{"formula": "Ga4Se3S", "sg": "R3m", "xc": "PBE+D3(BJ)", "hole mass (harmonic mean over directions) [m_e]": 0.262}
{"formula": "InGa2P3", "sg": "P3m1", "case": "biaxially strained by +0.5% in the (0001) plane", "xc": "PBEsol+D3(BJ)", "hole mass (harmonic mean over directions) [m_e]": 0.199, "energy relative to the unstrained cell [meV/atom]": 0.572, "mean in-plane stress, positive in tension [GPa]": 0.863}
{"formula": "Mn2ZrTiO6", "sg": "R3", "case": "under uniaxial strain of +1.5% in the [1-100] direction", "xc": "DFT-PBEsol", "remark": "doubtful", "hole mass (harmonic mean over directions) [m_e]": 4.269}
{"formula": "Cu4In3AlO8", "sg": "P2/m", "case": "-0.5% uniaxial strain along [001]", "xc": "DFT-PBEsol", "remark": "doubtful", "hole mass (harmonic mean over directions) [m_e]": 3.163}
{"formula": "PHF2", "sg": "P212121", "case": "biaxially strained by +1% in the (001) plane", "xc": "r2SCAN+D3(BJ)", "remark": "doubtful", "hole mass (harmonic mean over directions) [m_e]": 1.244}
{"formula": "Ta2VNbO10", "sg": "Amm2", "case": "pressurized to 10 GPa", "xc": "DFT-PBE", "remark": "doubtful", "hole mass (harmonic mean over directions) [m_e]": 1.388}
{"formula": "ZrBr4", "sg": "P2/c", "xc": "GLLB-SC", "remark": "doubtful", "hole mass (harmonic mean over directions) [m_e]": 1.282}
{"formula": "indium niobate", "sg": "Cmmm", "xc": "DFT-PBEsol", "hole mass (harmonic mean over directions) [m_e]": 1.923}
{"formula": "HfTiSi2O8", "sg": "I-4m2", "case": "-2.4% biaxial strain in the (001) plane", "xc": "DFT-PBE", "hole mass (harmonic mean over directions) [m_e]": 1.815, "mean in-plane stress, positive in tension [GPa]": -9.433}
{"formula": "Ta3VO10", "sg": "Amm2", "case": "biaxially strained by +1.6% in the (001) plane", "xc": "DFT-r2SCAN", "remark": "doubtful", "hole mass (harmonic mean over directions) [m_e]": 9.224}
{"formula": "MgGeO2", "sg": "P4mm", "case": "pressurized to 1.5 GPa", "xc": "DFT (LDA)", "hole mass (harmonic mean over directions) [m_e]": 1.149}
{"formula": "Pb2SnTiO6", "sg": "P4mm", "xc": "DFT-PBEsol", "hole mass (harmonic mean over directions) [m_e]": 0.653}
{"formula": "HfZr2Si3C6", "sg": "P31m", "xc": "DFT-PBE", "hole mass (harmonic mean over directions) [m_e]": 0.388}
{"formula": "HfSi4C5", "sg": "P3m1", "xc": "DFT-PBEsol", "hole mass (harmonic mean over directions) [m_e]": 0.785}
{"formula": "Sn2Si3Ge5", "sg": "C2", "xc": "DFT-PBE", "hole mass (harmonic mean over directions) [m_e]": 0.091}
{"formula": "SnGe2O6", "sg": "C2", "xc": "vdW-DF-cx", "remark": "doubtful", "hole mass (harmonic mean over directions) [m_e]": 5.001}
{"formula": "InGaZnO4", "sg": "R3m", "case": "+1% biaxial strain in the (0001) plane", "xc": "DFT-PBEsol", "remark": "doubtful", "hole mass (harmonic mean over directions) [m_e]": 1.003}
{"formula": "YScB2O6", "sg": "R-3", "case": "+3% biaxial strain in the (0001) plane, other dimensions held", "xc": "DFT (LDA)", "hole mass (harmonic mean over directions) [m_e]": 1.647, "energy relative to the unstrained cell [meV/atom]": 25.77, "mean in-plane stress, positive in tension [GPa]": 12.30}
{"formula": "Hf2ZrSiO8", "sg": "I-4m2", "xc": "DFT-PBE", "remark": "doubtful", "hole mass (harmonic mean over directions) [m_e]": 3.040}
{"formula": "Mg3Zn2Se5", "sg": "Immm", "xc": "PBE+D3(BJ)", "remark": "doubtful", "hole mass (harmonic mean over directions) [m_e]": 0.452}
{"formula": "NaScHf2O6", "sg": "I-42m", "xc": "optB88-vdW", "hole mass (harmonic mean over directions) [m_e]": 1.279}
{"formula": "Li2CdSiSe4", "sg": "I-4", "case": "+2.4% biaxial strain in the (001) plane, other dimensions held", "xc": "DFT-PBEsol", "hole mass (harmonic mean over directions) [m_e]": 0.883, "energy relative to the unstrained cell [meV/atom]": 5.833, "mean in-plane stress, positive in tension [GPa]": 1.612}
{"formula": "magnesium sulfate", "sg": "Cmcm", "case": "biaxially strained by -0.5% in the (001) plane", "xc": "DFT-PBEsol", "remark": "doubtful", "hole mass (harmonic mean over directions) [m_e]": 2.070}
{"formula": "Pb2ZrSnO6", "sg": "Pmm2", "xc": "DFT-PBEsol", "hole mass (harmonic mean over directions) [m_e]": 0.679}
{"formula": "BST50", "sg": "Fm-3m", "xc": "LAK", "remark": "doubtful", "hole mass (harmonic mean over directions) [m_e]": 1.165}
{"formula": "Mg4PdO6", "sg": "R-3c", "xc": "DFT-r2SCAN", "hole mass (harmonic mean over directions) [m_e]": 3.058}
{"formula": "ZnSnO2", "sg": "P4mm", "xc": "PBE+D3", "remark": "doubtful", "hole mass (harmonic mean over directions) [m_e]": 1.086}
{"formula": "yttrium niobate", "sg": "P21", "case": "under uniaxial strain of +1.5% in the [001] direction", "xc": "DFT-PBEsol", "hole mass (harmonic mean over directions) [m_e]": 1.785, "energy relative to the unstrained cell [meV/atom]": 1.403, "uniaxial stress, positive in tension [GPa]": 2.597}
{"formula": "In8GeSiO16", "sg": "P-1", "case": "pressurized to 6 GPa", "xc": "DFT-PBEsol", "remark": "doubtful", "hole mass (harmonic mean over directions) [m_e]": 4.897}
{"formula": "SnSi3O8", "sg": "C2/m", "case": "pressurized to 6 GPa", "xc": "WC", "hole mass (harmonic mean over directions) [m_e]": 1.317}
{"formula": "ScAlO3", "sg": "R3c", "xc": "RPBE", "hole mass (harmonic mean over directions) [m_e]": 1.176, "shear modulus (Hill average) [GPa]": 98.34, "Young's modulus (Hill average) [GPa]": 247.1, "elastic constant C11 [GPa]": 350.6, "elastic constant C12 [GPa]": 150.1, "measured": "ScAlO3 (perovskite, Pnma): shear modulus 140 GPa (isotropic aggregate)"}
{"formula": "SnGe3S4", "sg": "Pm", "xc": "LAK", "hole mass (harmonic mean over directions) [m_e]": 0.493}